ordered Mg0.75Zn0.25Te(001) surface [#25] by r2SCAN+rVV10 -> surface energy per unit area 0.6 J m-2
epsilon1-Cu3Ge(021) surface by DFT (PBEsol) -> surface energy per unit area 1.2 J m-2
AlZn2AgS4(102) surface [#121] by r2SCAN meta-GGA -> surface energy per unit area 0.6 J m-2
Al4Fe3Re2(20-1) surface [#12] by r2SCAN meta-GGA -> surface energy per unit area 2.0 J m-2
ScBa5O6(131) surface [#12] by r2SCAN meta-GGA -> surface energy per unit area 0.3 J m-2
Zn2Zr4S(31-1) surface [#12] by r2SCAN meta-GGA -> surface energy per unit area 1.4 J m-2
Al2AuTm(100) surface [#63] by r2SCAN meta-GGA -> surface energy per unit area 1.5 J m-2
CsNbN2 [Fd-3m], (100) surface by r2SCAN meta-GGA -> surface energy per unit area 1.4 J m-2
Fe3Ge [Fm-3m], (331) surface by r2SCAN meta-GGA (remark: perhaps lowered by a distortion) -> surface energy per unit area 1.7 J m-2
SnHf3(041) surface [#63] by r2SCAN+rVV10 -> surface energy per unit area 1.9 J m-2
DyPdCd2 [Cmcm], (113) surface by r2SCAN meta-GGA -> surface energy per unit area 1.2 J m-2
GaAg2Te3(001) surface [#9] by r2SCAN+rVV10 -> surface energy per unit area 0.4 J m-2
Al2Ga2Ce(001) surface [#139] by r2SCAN meta-GGA -> surface energy per unit area 1.1 J m-2
AlNiSc(11-20) surface [#189], no spin by r2SCAN meta-GGA -> surface energy per unit area 1.8 J m-2
Ta4C3(0001) surface [#160] by r2SCAN meta-GGA -> surface energy per unit area 2.8 J m-2
MgMo2O4 [Fd-3m], (100) surface by r2SCAN+U+rVV10 (remark: may be polar) -> surface energy per unit area 2.1 J m-2
perovskite TiGdO3(301) surface by r2SCAN meta-GGA -> surface energy per unit area 1.5 J m-2
Zr2ScSi2(310) surface [#127] by r2SCAN+rVV10 -> surface energy per unit area 2.0 J m-2
Ga3SbN20O56(101) surface [#82] by r2SCAN+rVV10 (remark: may be polar) -> surface energy per unit area 0.3 J m-2
AlYSe3(101) surface [#6] by r2SCAN+rVV10 -> surface energy per unit area 0.5 J m-2
SnGaS3(11-20) surface [#162] by r2SCAN+rVV10 -> surface energy per unit area 0.2 J m-2
Pd2SnSb [P-6m2], (10-12) surface by r2SCAN meta-GGA -> surface energy per unit area 1.0 J m-2
SmNaO2(105) surface [#141] by r2SCAN meta-GGA -> surface energy per unit area 1.0 J m-2
Co2Fe(101) surface [#139] by r2SCAN meta-GGA -> surface energy per unit area 2.9 J m-2